Computed values

B2GP-PLYP-D3(BJ)//ωB97X-D3(BJ) run on the gas-phase ion-pair formation e⁻ + InMe(CF3) → InMe⁺ + CF3⁻ + e⁻ (remark: not checked against measurements) finished: thermodynamic threshold energy at 0 K = 6.76 eV
B2GP-PLYP-D3(BJ)//ωB97X-D3(BJ) run on gas-phase electron-impact dissociative ionization HfOCl2 + e⁻ → O⁺ + HfCl2 + 2e⁻ (remark: not checked against measurements; spin-contaminated) finished: thermodynamic threshold energy at 0 K = 21.00 eV
B2GP-PLYP-D3(BJ)//ωB97X-D3(BJ) run on reaction BrF2(g) + e⁻ → BrF⁻(g) + F(g) (remark: not checked against measurements) finished: thermodynamic threshold energy at 0 K = -1.10 eV
ωB97M-V//ωB97X-D3(BJ) run on the gas-phase dissociative ionization e⁻ + GaCpCl2 → GaCpCl⁺ + Cl + 2 e⁻ (remark: not checked against measurements) finished: thermodynamic threshold energy at 0 K = 10.58 eV
PBE0-D3(BJ)//ωB97X-D3(BJ) run on gas-phase DI channel e⁻ + TaHCl2 → 2e⁻ + TaHCl⁺ + Cl (remark: not checked against measurements) finished: thermodynamic threshold energy at 0 K = 12.72 eV
CCSD(T)//ωB97X-D3(BJ) run on gas-phase dissociative ionization e⁻ + HNEtMe → NHEt⁺ (rearranged) + CH3 + 2 e⁻, parent molecule: ethylmethylamine finished: thermodynamic threshold energy at 0 K = 8.77 eV
r2SCAN-D4//ωB97X-D3(BJ) run on gas-phase ion-pair formation e⁻ + InHMe2 → InMe2⁺ + H⁻ + e⁻ (remark: not checked against measurements) finished: thermodynamic threshold energy at 0 K = 8.11 eV
r2SCAN-D4//ωB97X-D3(BJ) run on the gas-phase dissociative ionization e⁻ + MnH(CO)3 → Mn(CO)3⁺ + H + 2 e⁻ (remark: not checked against measurements; a ground state's spin is unsure) finished: thermodynamic threshold energy at 0 K = 9.76 eV
CCSD(T)//ωB97X-D3(BJ) run on gas-phase dissociative ionization e⁻ + BMeBr → BBr⁺ + CH3 + 2 e⁻ (remark: not checked against measurements) finished: thermodynamic threshold energy at 0 K = 12.42 eV
PBE0-D3(BJ)//ωB97X-D3(BJ) run on dissociative electron capture by gaseous AsH2(OH) to form the AsH2⁻ anion and neutral OH (remark: not checked against measurements) finished: thermodynamic threshold energy at 0 K = 2.00 eV
PBE0-D3(BJ)//ωB97X-D3(BJ) run on gas-phase dissociative ionization e⁻ + Ni(CO)2(SMe2) → Ni(CO)(SMe2)⁺ + CO + 2 e⁻ (remark: not checked against measurements; the double hybrid and the other functionals disagree) finished: thermodynamic threshold energy at 0 K = 7.79 eV
B2GP-PLYP-D3(BJ)//ωB97X-D3(BJ) run on gas-phase dissociative ionization e⁻ + MoPhCl5 → MoPhCl4⁺ (rearranged) + Cl + 2 e⁻ (remark: not checked against measurements) finished: thermodynamic threshold energy at 0 K = 9.26 eV
CCSD(T)//ωB97X-D3(BJ) run on gas-phase ion-pair formation e⁻ + SiH2Et → SiHEt⁺ + H⁻ + e⁻ (remark: not checked against measurements) finished: thermodynamic threshold energy at 0 K = 10.28 eV
ωB97M-V//ωB97X-D3(BJ) run on gas-phase dissociative ionization e⁻ + TeMeCl → TeCl + CH3⁺ + 2 e⁻ (remark: not checked against measurements) finished: thermodynamic threshold energy at 0 K = 11.95 eV
r2SCAN-D4//ωB97X-D3(BJ) run on gas-phase ion-pair formation e⁻ + VMe3 → VMe2⁺ (rearranged) + CH3⁻ + e⁻ (remark: not checked against measurements) finished: thermodynamic threshold energy at 0 K = 9.06 eV
ωB97M-V//ωB97X-D3(BJ) run on the gas-phase dissociative ionization e⁻ + SiCpF2 → SiF2⁺ + Cp + 2 e⁻ (remark: not checked against measurements) finished: thermodynamic threshold energy at 0 K = 11.61 eV
CCSD(T)//ωB97X-D3(BJ) run on the gas-phase dissociative electron attachment e⁻ + ZnF(OH) → Zn(OH)⁻ + F (remark: not checked against measurements) finished: thermodynamic threshold energy at 0 K = 3.80 eV
B2GP-PLYP-D3(BJ)//ωB97X-D3(BJ) run on gas-phase dissociative electron attachment e⁻ + Ti(SiMe3)Cl3 → Ti(SiMe3)Cl2⁻ + Cl (remark: not checked against measurements) finished: thermodynamic threshold energy at 0 K = 2.80 eV
r2SCAN-D4//ωB97X-D3(BJ) run on gas-phase dissociative ionization e⁻ + HfCl3(Me-amd) → HfCl2(Me-amd)⁺ + Cl + 2 e⁻, Me-amd: N,N'-dimethylacetamidinato (remark: not checked against measurements) finished: thermodynamic threshold energy at 0 K = 10.63 eV
B2GP-PLYP-D3(BJ)//ωB97X-D3(BJ) run on the gas-phase dissociative electron attachment e⁻ + AlH(SiMe3) → Al(SiMe3)⁻ + H (remark: not checked against measurements) finished: thermodynamic threshold energy at 0 K = 1.75 eV
ωB97M-V//ωB97X-D3(BJ) run on gas-phase dissociative electron attachment e⁻ + ZnCl(OMe) → ZnCl⁻ + OCH3 (remark: not checked against measurements) finished: thermodynamic threshold energy at 0 K = 1.27 eV
r2SCAN-D4//ωB97X-D3(BJ) run on electron-induced dipolar dissociation of gaseous TaO(OH) into TaO⁺ and OH⁻ (remark: not checked against measurements) finished: thermodynamic threshold energy at 0 K = 11.30 eV
ωB97M-V//ωB97X-D3(BJ) run on reaction CHF2I(g) + e⁻ → CHFI⁻(g) + F(g) (remark: not checked against measurements) finished: thermodynamic threshold energy at 0 K = 3.41 eV
ωB97M-V//ωB97X-D3(BJ) run on gas-phase dissociative electron attachment e⁻ + Ph → C6H4⁻ (SMILES c1ccccc#1) + H, parent molecule: phenyl radical (remark: not checked against measurements) finished: thermodynamic threshold energy at 0 K = 2.91 eV
B2GP-PLYP-D3(BJ)//ωB97X-D3(BJ) run on gas-phase dissociative electron attachment e⁻ + AlH2(SiMe3) → AlH(SiMe3)⁻ + H (remark: not checked against measurements) finished: thermodynamic threshold energy at 0 K = 2.27 eV
r2SCAN-D4//ωB97X-D3(BJ) run on gas-phase dissociative electron attachment e⁻ + Si(iPr)Cl2 → Si(iPr)Cl + Cl⁻ (remark: not checked against measurements) finished: thermodynamic threshold energy at 0 K = 0.17 eV
PBE0-D3(BJ)//ωB97X-D3(BJ) run on the gas-phase dissociative ionization e⁻ + MoF(NH2) → Mo(NH2)⁺ + F + 2 e⁻ (remark: not checked against measurements) finished: thermodynamic threshold energy at 0 K = 12.23 eV
r2SCAN-D4//ωB97X-D3(BJ) run on EI fragmentation SbO(OH)2 + e⁻ → [OH]⁺ + SbO(OH) + 2e⁻ (gas phase) (remark: not checked against measurements) finished: thermodynamic threshold energy at 0 K = 14.90 eV
B2GP-PLYP-D3(BJ)//ωB97X-D3(BJ) run on the gas-phase dissociative ionization e⁻ + pyrazine → C4H3N2 (SMILES [c]1cnccn1) + H⁺ + 2 e⁻ (remark: this method's mean absolute error is over its lab check's limit) finished: thermodynamic threshold energy at 0 K = 18.13 eV
ωB97M-V//ωB97X-D3(BJ) run on the gas-phase dissociative electron attachment e⁻ + Hf(GeH3)Cl3 → Hf(GeH3)Cl2 + Cl⁻ (remark: not checked against measurements) finished: thermodynamic threshold energy at 0 K = 1.83 eV
ωB97M-V//ωB97X-D3(BJ) run on the gas-phase dissociative ionization e⁻ + GeClBr2 → GeClBr + Br⁺ + 2 e⁻ (remark: not checked against measurements) finished: thermodynamic threshold energy at 0 K = 13.03 eV
B2GP-PLYP-D3(BJ)//ωB97X-D3(BJ) run on the gas-phase dissociative ionization e⁻ + OsOCl4 → OsCl4 + O⁺ + 2 e⁻ (remark: not checked against measurements; a ground state's spin is unsure) finished: thermodynamic threshold energy at 0 K = 18.80 eV